Calculated properties

formula, functional, remark, fragmentation energy at 0 K [eV]
the gas-phase dissociation CoH2Cl⁻ → CoHCl + H⁻, ωB97M-V//ωB97X-D3(BJ), "not checked against measurements; unsure, as CCSD(T) disagrees", 3.36
gas-phase dissociation TaO(OMe)3⁻ → Ta(OMe)3⁻ + O, ωB97M-V//ωB97X-D3(BJ), not checked against measurements; the ion is at best metastable, 7.94
the gas-phase dissociation SnCl3(OiPr)⁻ → SnCl2(OiPr) + Cl⁻, ωB97M-V//ωB97X-D3(BJ), not checked against measurements, 2.25
dissociation of rearranged SnOBr⁺ into SnO and Br⁺ in the gas phase, ωB97M-V//ωB97X-D3(BJ), not checked against measurements, 4.84
AgO⁻(g) → Ag⁻(g) + O(g), ωB97M-V//ωB97X-D3(BJ), "not checked against measurements; unsure, as CCSD(T) disagrees; may be wrong, to judge by measurements", 2.18
gas-phase dissociation Ni(MeCp)F⁻ → Ni(MeCp)⁻ + F, ωB97M-V//ωB97X-D3(BJ), not checked against measurements; the double hybrid and the other functionals disagree; a ground state's spin is unsure, 5.73
gas-phase fragmentation of the IrOCl4⁻ anion to Cl⁻ and neutral IrOCl3, ωB97M-V//ωB97X-D3(BJ), not checked against measurements, 2.50
gas-phase dissociation W(NtBu)(NMe2)⁻ → W(NMe2) + NtBu⁻, ωB97M-V//ωB97X-D3(BJ), not checked against measurements; far from the other functionals; a ground state's spin is unsure, 6.04
F atom loss from gas-phase HfF2(OH)2⁻ to give HfF(OH)2⁻, ωB97M-V//ωB97X-D3(BJ), not checked against measurements; the ion is at best metastable; a dipole-bound anion wouldn't show in this basis, 5.98
gas-phase F-loss channel [AsFCl2]⁺ → [AsCl2]⁺ + F, ωB97M-V//ωB97X-D3(BJ), not checked against measurements, 2.28
gas-phase dissociation InH2(NMe3)⁺ → InH(NMe3) + H⁺, ωB97M-V//ωB97X-D3(BJ), not checked against measurements, 9.76
gas-phase dissociation Ta(NtBu)(NH2)⁺ → Ta(NH2) + NtBu⁺ (rearranged), ωB97M-V//ωB97X-D3(BJ), not checked against measurements, 5.34
gas-phase fragmentation of the TiOBr2⁻ anion to Br⁻ and neutral TiOBr, ωB97M-V//ωB97X-D3(BJ), "not checked against measurements; unsure, as CCSD(T) disagrees", 3.16
gas-phase dissociation PO(OMe)⁻ → PO + OCH3⁻, ωB97M-V//ωB97X-D3(BJ), not checked against measurements, 3.05
gas-phase dissociation GeCl2(OiPr)⁻ → GeCl(OiPr) + Cl⁻, ωB97M-V//ωB97X-D3(BJ), not checked against measurements, 1.81
the gas-phase dissociation CFClBr2⁺ (rearranged) → CFClBr⁺ + Br, ωB97M-V//ωB97X-D3(BJ), not checked against measurements, 0.13
gas-phase dissociation AlHEt⁻ → AlH + C2H5⁻, ωB97M-V//ωB97X-D3(BJ), not checked against measurements, 2.87
gas-phase dissociation WH6⁺ (rearranged) → WH5⁺ (rearranged) + H, ωB97M-V//ωB97X-D3(BJ), not checked against measurements, 2.60
gas-phase dissociation MgMe(NH2)⁺ → Mg(NH2)⁺ + CH3, ωB97M-V//ωB97X-D3(BJ), not checked against measurements, 1.45
gas-phase dissociation SiF2(NMe2)⁻ → SiF(NMe2) + F⁻, ωB97M-V//ωB97X-D3(BJ), not checked against measurements, 2.86
the gas-phase dissociation GaMe2(NSi2H6)⁻ → GaMe(NSi2H6)⁻ + CH3, ωB97M-V//ωB97X-D3(BJ), not checked against measurements, 1.74
O atom loss from gas-phase CrOBr2⁻ to give CrBr2⁻, ωB97M-V//ωB97X-D3(BJ), "not checked against measurements; unsure, as CCSD(T) disagrees", 4.77
gas-phase dissociation CoCl2(SMe2)⁻ → CoCl2⁻ + Me2S, ωB97M-V//ωB97X-D3(BJ), not checked against measurements, 0.20
gas-phase dissociation Ta(NtBu)(NMe2)⁺ → Ta(NMe2)⁺ + NtBu, ωB97M-V//ωB97X-D3(BJ), not checked against measurements; a ground state's spin is unsure, 6.31